With PET-OMAD-S (machine-learned potential), we obtain for HfTi3Si8 (Amm2) (+2.25% shear strain between [100] and [010]) a ΔE vs. the undeformed cell of 2.812 meV per atom and a stress in shear of 2.778 GPa. With CHGNet 0.3.0 (machine-learned potential), we obtain for VRuO₄ (#65) (-2.4% uniaxial strain along [001]) (remark: doubtful: it relaxed to a cell whose proportions differ from the given one's by over 8%) a ΔE vs. the undeformed cell of 2.167 meV per atom and a uniaxial stress (+ tensile, − compressive) of -1.891 GPa. With MACE-MPA-0 (machine-learned potential), we obtain for a 2D sheet of MoSSe (-1.5% uniaxial strain in its plane, at right angles to a shortest lattice vector) a ΔE vs. the undeformed cell of 2.920 meV per atom and a 2D uniaxial stress σ (positive in tension) of -2.052 N/m. With PET-OMAD-S (machine-learned potential), we obtain for GeSiO₄ (#18) (+1.2% biaxial strain in the (100) plane) a ΔE vs. the undeformed cell of 3.978 meV per atom and an average of the two in-plane principal stresses (tension taken as positive) of 6.192 GPa. Calculations on wurtzite ZnO (P63mc) (+1.6% uniaxial strain along [1-100]) with MACE-MPA-0 (machine-learned potential) yield a ΔE vs. the undeformed cell of 1.126 meV per atom and a uniaxial stress (+ tensile, − compressive) of 1.828 GPa. With PET-MAD-S 1.6+D3(BJ) (machine-learned potential), we obtain for 413 MAX phase Ti₄AlN₃ (-1.5% uniaxial strain along [0001]) a ΔE vs. the undeformed cell of 2.519 meV per atom and a uniaxial stress (+ tensile, − compressive) of -4.769 GPa. Calculations on a sheet of Mo2Te3S (+2.4% biaxial strain in its plane) with r²SCAN yield a ΔE vs. the undeformed cell of 14.23 meV per atom and an average in-plane stress σ2D (+ tensile, − compressive) of 2.635 N/m. Calculations on GaAlAs2 (P3m1) (+4.5% biaxial strain in the (0001) plane) with GGA-PBEsol yield a ΔE vs. the undeformed cell of 42.99 meV per atom and an average of the two in-plane principal stresses (tension taken as positive) of 6.163 GPa. With EDIP (force field), we obtain for silicon carbide (#156) (+2.4% biaxial strain in the (10-10) plane, other dimensions held) a ΔE vs. the undeformed cell of 20.54 meV per atom and an average of the two in-plane principal stresses (tension taken as positive) of 12.83 GPa. Calculations on CdZn₄Se₅ (#119) (-1% uniaxial strain along [001]) with Stillinger-Weber (force field) yield a ΔE vs. the undeformed cell of 0.475 meV per atom and a uniaxial stress (+ tensile, − compressive) of -0.633 GPa. Calculations on a 2D sheet of tungsten disulphide (-2% biaxial strain in its plane) with SevenNet-0+D3(BJ) (machine-learned potential) yield a ΔE vs. the undeformed cell of 13.15 meV per atom and an average in-plane stress σ2D (+ tensile, − compressive) of -3.774 N/m. With Buckingham (force field), we obtain for brookite TiO2 (Pbca) (+3.6% shear strain between [010] and [001]) a ΔE vs. the undeformed cell of 6.760 meV per atom and a stress in shear of 5.682 GPa. With SevenNet-0 (machine-learned potential), we obtain for Y₃ScSi₆N₈O₆ (#8) (+1% uniaxial strain along [100]) a ΔE vs. the undeformed cell of 0.882 meV per atom and a uniaxial stress (+ tensile, − compressive) of 2.384 GPa. Calculations on MgZn₂Te₃ (#115) (+4.5% shear strain between [100] and [001]) with PET-MAD-S 1.6 (machine-learned potential) yield a ΔE vs. the undeformed cell of 4.882 meV per atom and a stress in shear of 1.135 GPa. With GGA-PBE, we obtain for In₃PAsSb (#44) (-0.75% biaxial strain in the (001) plane) a ΔE vs. the undeformed cell of 0.949 meV per atom and an average of the two in-plane principal stresses (tension taken as positive) of -0.527 GPa. With PET-OMat-S (machine-learned potential), we obtain for Cd₆S₃Se₂Te (#8) (-1.5% uniaxial strain along [001], other dimensions held) a ΔE vs. the undeformed cell of 1.381 meV per atom and a uniaxial stress (+ tensile, − compressive) of -1.014 GPa. With GGA-PBE, we obtain for ilmenite-type ZnGeO3 (R-3) (+2% uniaxial strain along [1-100]) a ΔE vs. the undeformed cell of 2.380 meV per atom and a uniaxial stress (+ tensile, − compressive) of 3.701 GPa. With GGA-PBEsol, we obtain for YGa₂AlN₄ (#6) (-1.6% biaxial strain in the (001) plane) a ΔE vs. the undeformed cell of 5.491 meV per atom and an average of the two in-plane principal stresses (tension taken as positive) of -4.165 GPa. Calculations on Mn2FeCo (Immm) (+1.6% biaxial strain in the (001) plane) with PET-OMat-S (machine-learned potential) yield a ΔE vs. the undeformed cell of 4.823 meV per atom and an average of the two in-plane principal stresses (tension taken as positive) of 4.035 GPa. With SevenNet-0 (machine-learned potential), we obtain for Fe₅Co₃ (#65) (+1.5% biaxial strain in the (001) plane) (remark: doubtful: it relaxed to a cell whose proportions differ from the given one's by over 8%) a ΔE vs. the undeformed cell of 3.800 meV per atom and an average of the two in-plane principal stresses (tension taken as positive) of 3.694 GPa. Calculations on Sr₂PdO₃ (#71) (-1% uniaxial strain along [001]) with GGA-PBEsol yield a ΔE vs. the undeformed cell of 1.219 meV per atom and a uniaxial stress (+ tensile, − compressive) of -2.513 GPa. With r²SCAN, we obtain for Sn₂S₃Se (#44) (-0.75% biaxial strain in the (001) plane) a ΔE vs. the undeformed cell of 0.713 meV per atom and an average of the two in-plane principal stresses (tension taken as positive) of -0.575 GPa. Calculations on LiAg₃Cl₄ (#12) (-1.5% biaxial strain in the (001) plane) with PET-MAD-S 1.6 (machine-learned potential) yield a ΔE vs. the undeformed cell of 1.387 meV per atom and an average of the two in-plane principal stresses (tension taken as positive) of -0.724 GPa. Calculations on RuNiGeSi (#4) (-1% uniaxial strain along [010]) with GGA-PBE yield a ΔE vs. the undeformed cell of 0.703 meV per atom and a uniaxial stress (+ tensile, − compressive) of -1.797 GPa.